Computed values

When rhombohedral In₄NPAs₂ [R3m] (ε_[11̄00] = +2%, uniaxial) is calculated with PBEsol, the theoretical band gap is 0.00 eV. When orthorhombic Zr₂TiSi₆ [C222] is calculated with PBEsol+SOC, the theoretical band gap is 0.00 eV. When trigonal LaZrTaO₆ [P3̄1c] (in the unit cell of LaTiTaO₆) is calculated with HSE06, the theoretical band gap is 5.83 eV. We ran HSE06 on tetragonal Pt₂B [P4/mmm] and found that its theoretical band gap is 0.00 eV. We ran HSE12s on Pb5SSe2Te2 [R3m] and found that its theoretical band gap is 0.79 eV. When CaPbHfZrO6 [Cm] is calculated with DD-PBE0+SOC, the theoretical band gap is 4.40 eV. We ran r2SCAN on trigonal GaB₂NP₂ [P3m1] and found that its theoretical band gap is 1.31 eV. When trigonal Ti₂Hf₃WC₃ [P3m1] is calculated with HSE12s+SOC, the theoretical band gap is 0.00 eV. When stannite Ag₂CdGeSe₄ is calculated with vdW-DF2, the theoretical band gap is 0.00 eV. When monoclinic Ba₂SnGeO₆ [P2₁] is calculated with DD-PBE0, the theoretical band gap is 5.63 eV. We ran DSH on triclinic AgZn₃InS₅ [P1] (pressurized to 4 GPa) and found that its theoretical band gap is 3.13 eV. When BaIn2TeSe3 [C2] is calculated with HSE06, the theoretical band gap is 2.54 eV.